Simulation summary

compound & space group & case & method & remark & substitution energy [eV] \\
\hline
delafossite InCuO$_{2}$ & - & Ti$_\text{Cu}$ defect, 1 in 7 & PBEsol & - & -0.62 \\
tetragonal Sc$_{2}$Ge & P4/nmm & Sn$_\text{Ge}$ defect, 1 in 8 & WC & doubtful: it includes the strain energy of another functional's geometry & 0.51 \\
In2Al3As4Sb & I-4m2 & Sn substituting for As (site 2 of 2), 1 in 12 & PET-OMAD-S (machine-learned potential) & - & 1.48 \\
Y3Ag2Al7 & C2/m & Sn substituting for Al (6-fold site), 1 in 21 & MS1 & doubtful: it includes the strain energy of another functional's geometry & 0.21 \\
La2PdZnAs2O2 & P-4m2 & S substituting for As, 1 in 8 & HSE06 & - & -1.29 \\
tetragonal ZnAg$_{5}$Sb & P4/mmm & Li$_\text{Zn}$ defect, 1 in 4 & r2SCAN+rVV10 & - & -0.30 \\
Nb6RuAu & Pm-3 & Co substituting for Ru, 1 in 4 & PBEsol & - & 0.76 \\
ilmenite TiMgO$_{3}$ & - & Au$_\text{Mg}$ defect, 1 in 8 & r2SCAN+D3(BJ) & - & 8.09 \\
monoclinic Zn$_{5}$S$_{2}$Se$_{3}$ & Cm & As$_\text{Se}$ defect (site 2 of 3), 1 in 9 & PET-OMat-S+D3(BJ) (machine-learned potential) & - & 1.93 \\
monoclinic In$_{6}$NPAs$_{4}$ & Pm & Se$_\text{As}$ defect (site 2 of 4), 1 in 8 & PET-OMAD-S+D3(BJ) (machine-learned potential) & - & -0.65 \\
trigonal Ga$_{8}$Te$_{5}$S$_{3}$ & P3m1 & N$_\text{S}$ defect (site 2 of 3), 1 in 9 & PET-OMat-S+D3(BJ) (machine-learned potential) & - & 2.54 \\
orthorhombic Sc$_{2}$S$_{3}$ & Fddd & Se$_\text{S}$ defect (site 2 of 2), 1 in 24 & PBEsol & - & 0.48 \\
ScGeO & P4/nmm & N substituting for O, 1 in 8 & LDA & doubtful: it includes the strain energy of another functional's geometry & 3.58 \\
FeSi & Pm-3m & Sb substituting for Si, 1 in 16 & r2SCAN & - & 4.17 \\
cubic SnCu$_{4}$Au & F-43m & In$_\text{Sn}$ defect, 1 in 4 & r2SCAN-L & doubtful: it includes the strain energy of another functional's geometry & -0.40 \\
tetragonal ScY$_{4}$As$_{5}$ & I4/m & Ca$_\text{Sc}$ defect, 1 in 4 & r2SCAN & - & 0.63 \\
PNO & Cc & S substituting for O, 1 in 12 & r2SCAN+D3(BJ) & - & 3.69 \\
tetragonal CdCu$_{2}$O$_{4}$ & I4$_{1}$/a & Hg$_\text{Cd}$ defect, 1 in 4 & OFR2 & doubtful: it includes the strain energy of another functional's geometry & 1.94 \\
hexagonal BiGa$_{5}$Sr$_{5}$ & P-6m2 & In$_\text{Bi}$ defect, 1 in 4 & SG4 & doubtful: it includes the strain energy of another functional's geometry & 1.08 \\
NaBa4B3N6 & Im-3m & P substituting for N, 1 in 12 & r2SCAN+D4 & - & 1.59 \\
tetragonal In$_{5}$Ti$_{2}$ & P4/mbm & Hg$_\text{In}$ defect (site 1 of 2), 1 in 20 & PET-OMat-S (machine-learned potential) & - & 0.19 \\
tetragonal Zr$_{4}$ScN$_{4}$ & I4/m & C$_\text{N}$ defect, 1 in 16 & SevenNet-l3i5 (machine-learned potential) & - & 1.62 \\
monoclinic Ga$_{4}$CaO$_{7}$ & C2/c & Ti$_\text{Ga}$ defect (site 2 of 2), 1 in 8 & MACE-MPA-0+D3(BJ) (machine-learned potential) & - & -2.44 \\
monoclinic In$_{3}$P$_{2}$Sb & Cm & Zn$_\text{In}$ defect (site 6 of 6), 1 in 18 & rMS-RPBEl & doubtful: it includes the strain energy of another functional's geometry & 0.15 \\
chalcopyrite InCuSe$_{2}$ & I-42d & Au$_\text{Cu}$ defect, 1 in 8 & HSE06 & doubtful: it includes the strain energy of another functional's geometry & 0.85 \\
rhombohedral CrScSr$_{3}$O$_{6}$ & R-3c & Cl$_\text{O}$ defect, 1 in 24 & HSE06 & not the ground state & 4.35 \\
monoclinic Ga$_{4}$In$_{4}$PSb$_{7}$ & Pm & Pb$_\text{Ga}$ defect (site 1 of 4), 1 in 8 & PET-OMat-S (machine-learned potential) & - & 0.79 \\
monoclinic Ti$_{8}$C$_{4}$O$_{3}$ & C2/m & Ge$_\text{C}$ defect (site 3 of 3), 1 in 8 & r2SCAN & - & 4.23 \\
trigonal TiHfAsP & P-3m1 & Ge$_\text{As}$ defect, 1 in 8 & r2SCAN+rVV10 & - & 1.16 \\
orthorhombic Hg$_{3}$MgSe$_{2}$Te$_{2}$ & Cmm2 & As$_\text{Se}$ defect, 1 in 8 & r2SCAN+D3(BJ)+SOC & doubtful: it includes the strain energy of another functional's geometry & 1.39 \\
monoclinic AgSr$_{2}$ & C2/m & K$_\text{Sr}$ defect (3-fold site), 1 in 24 & r2SCAN & - & 0.58 \\
Zn2BiVO6 & P-1 & P substituting for O (site 1 of 6), 1 in 24 & r2SCAN+D3(BJ)-ATM & - & 6.01 \\